| crystal | space group | system | functional | remark | result | observed |
|---|---|---|---|---|---|---|
| B2 CoGa | Pm-3m | at 9 GPa | r²SCAN | - | lattice constant a 2.805 Å; density 9.676 g/cm³; mean distance to the nearest neighbour 2.430 Å; shortest distance from Co to its first shell of neighbours 2.430 Å; longest distance from Co to its first shell of neighbours 2.430 Å; change in volume -3.995 % | CoGa (CsCl type, Pm-3m) at ambient pressure: a = 2.88 Å |
| Sr2N2Cl | C2/c | (001) in-plane biaxial strain of -3% | r²SCAN-L | - | density of states within about 0.2 eV of the Fermi level 0.446 states/eV per atom | - |
| ScPdSi | P6_3/mmc | - | GGA-PBEsol | without LO-TO splitting | top optical phonon 348 cm-1 | - |
| InGaSTe | Pm | (001) in-plane biaxial strain of +1% | GGA-PBEsol | - | volume 26.2 Å³/atom | - |
| Cd2Zn2SeS3 | C2 | - | GGA-PBEsol | - | theoretical smallest direct gap 1.229 eV | - |
| SrMnGe | P4/nmm | - | TASK | - | net moment 1.24 μB/atom | - |
| CaNiCu2 | R3m | - | GGA-PBEsol | without LO-TO splitting | top optical phonon 273 cm-1 | - |
| MgLaPt2P2 | P-3m1 | - | GGA-PBEsol | without LO-TO splitting | top optical phonon 326 cm-1 | - |
| ZnSiN2 | I-42d | - | MVS | - | hole mass (harmonic mean over directions) 1.179 m_e | - |
| Sc2Ir3Zn | P-3m1 | - | HSE06 | - | theoretical band gap 0.00 eV | - |
| MgZn2STeSe | C2 | - | GGA-PBEsol | - | mean electron mass 0.13 m_e | - |
| L11 PtCu | R-3m | (11-20) in-plane biaxial strain of +1.5% | MEAM (force field) | - | volume 14.0 Å³/atom | - |